DFT results

compound; space group; method; ε_∞; lattice contribution to the static dielectric constant; refraction index; Δn; sub-gap reflectivity R; α_e [Å³ per formula unit]
Zn2SnSiP4; No. 82; r²SCAN; 9.99; 2.13; 3.16; 0.011; 0.270; 29.6
cristobalite-type PON; No. 24; r²SCAN; 3.04; 2.93; 1.74; 0.138; 0.073; 3.61